{"formula": "ScIn3O6", "sg": "P-3m1", "xc": "r2SCAN+rVV10", "remark": "doubtful: it includes the strain energy of another functional's geometry", "enthalpy of formation [eV per atom]": -2.3}
{"formula": "ordered Ga0.5Al0.5As0.75Sb0.25", "sg": "Pm", "case": "keeping the Ga2Al2P3Sb lattice", "xc": "r2SCAN meta-GGA", "remark": "without LO-TO splitting", "maximum zone-center phonon frequency (no LO-TO splitting) [cm⁻¹]": 405}
{"formula": "NiO", "sg": "R-3m", "xc": "DFT (PBEsol)", "elastic stiffness c44 [GPa]": 103.7, "maximum site-projected spin moment [Bohr magnetons]": 1.263, "Poisson's ratio (Voigt–Reuss–Hill average)": 0.345, "polycrystalline longitudinal sound velocity [km/s]": 6.785, "transverse acoustic velocity v_T in polycrystalline form [km/s]": 3.297, "Debye temperature Θ_D from the average sound velocity [K]": 535.4, "expt.": "ordered moment = 2 μB (rhombohedral, for Ni, neutron diffraction), Poisson's ratio = 0.278 (trigonal, single crystal, 296 K, Hill average from single-crystal constants, ultrasonic pulse), longitudinal speed of sound = 6.58 km/s (trigonal, single crystal, 296 K, Hill average from single-crystal constants, ultrasonic pulse), transverse speed of sound = 3.614 km/s (trigonal, single crystal, 300 K, Hill average from single-crystal constants, ultrasonic pulse), Debye temperature = 571.8 K (trigonal, single crystal, 300 K, from elastic constants, ultrasonic pulse)"}
{"formula": "DyFeB3C", "sg": "Pbam", "xc": "DFT (PBE)", "enthalpy of formation [eV per atom]": -0.4}
{"formula": "GeSi4C5", "sg": "Cm", "case": "-1.5% uniaxial strain along [010]", "xc": "HSE06@PBE", "calculated band gap [eV]": 2.2}
{"formula": "defect chalcopyrite CdGa2Te4", "sg": "I-4", "case": "under biaxial strain of +2% in the (100) plane", "xc": "PET-OMAD-S+D3(BJ) (machine-learned potential)", "energy relative to the unstrained structure [meV per atom]": 3.829, "avg. in-plane stress (+ = tension) [GPa]": 0.997}
{"formula": "Mg2SnTiO6", "sg": "P4mm", "xc": "SevenNet-l3i5 (machine-learned potential)", "enthalpy of formation [eV per atom]": -2.2}
{"formula": "Al2B4N5As", "sg": "P3m1", "case": "at 3 GPa", "xc": "PBE+D3(BJ)", "(V − V_0)/V_0 [%]": -5.833}